formula  symmetry  system  theory  mean density of states in a window of roughly ±0.4 eV centred on E_F [states/eV per atom]
Ta3MoAs3P  Cm  neutral Ta vacancy (site 3 of 3), 24-atom cell  HISS  0.262